Simulation summary

Task: estimate the DFT-PBEsol result for Pd substituting for Pt (site 1 of 2) in Pt3Al [I4/mcm] (1 in 24).
Answer: density of states N(E) averaged over approximately EF ± 0.4 eV 0.524 states/eV per atom